Simulation summary

Formula	Symmetry	Theory	Incompressibility [GPa]	lab value
monoclinic Ir3ZrRhBi3O14	C2/m	DFT (r2SCAN)	215	-
Ni4Pd11ZnSe2	P4/mmm	DFT (r2SCAN)	149	-
monoclinic Cu6BiCs4SbF22	Pm	r²SCAN+U	35	-
hexagonal AuSrAs	P63/mmc	r²SCAN+rVV10	67	-
tetragonal Ti2La3N6	I4/mmm	DFT (r2SCAN)	163	-
Li2BeCl4	I-4	DFT (r2SCAN)	20	-
orthorhombic Zn2PbO4	Imma	DFT (r2SCAN)	146	-
monoclinic Fe2OCl4	C2/m	r²SCAN+U+rVV10	20	-
triclinic W3Ni2Cl14	P-1	r²SCAN+U+rVV10	14	-
rhombohedral VSe (vanadium(II) selenide)	R-3m	r²SCAN+rVV10	88	-
triclinic CdBr3Cl2	P-1	r²SCAN+rVV10	15	-
Li2CoO2	I41/acd	r²SCAN+U	93	-
rhombohedral Ru3MnSi4	R3	DFT (PBEsol)	223	-
Mg2CoWO6	C2/m	r²SCAN+U	105	-
cubic Tl2SiF6 (thallium fluorosilicate)	Fm-3m	r²SCAN+rVV10	27	-
triclinic Fe2O3 (iron sesquioxide)	P-1	r²SCAN+U	172	Fe2O3 (haematite, R-3c): bulk modulus = 222 GPa (298 K, with K' = 4.53)
tetragonal In3Rh	P42/mnm	DFT (r2SCAN)	88	-
SrCrC2	P63/mmc	DFT (PBEsol)	132	-
monoclinic FeNdC2	Cc	DFT (r2SCAN)	149	-
trigonal ReHgCl6	P-31c	r²SCAN+rVV10	18	-
tetragonal Fe4CdSr3O12	I4/mmm	DFT (r2SCAN)	167	-
rhombohedral Ti3Li3SbTe4	R3m	DFT (r2SCAN)	43	-
trigonal Ra2SiO4	P-3m1	DFT (r2SCAN)	61	-
2H delafossite CuYO2	-	DFT (r2SCAN)	128	-
monoclinic Co3B7O13Br	Cc	DFT (r2SCAN)	147	-
BP3N6	C2	DFT (r2SCAN)	163	-
monoclinic ReCaSiO5	C2/c	DFT (r2SCAN)	133	-
trigonal U2ZnO6	P321	DFT (r2SCAN)	145	-
tetragonal NiRbO2	I-42d	DFT (r2SCAN)	66	-
ullmannite-type IrSbSe	-	r²SCAN+rVV10	148	-
tetragonal Ru2AlNa3Si2O12	I41/acd	DFT (r2SCAN)	126	-
tetragonal BeNa2SiO4	I-4	DFT (r2SCAN)	101	-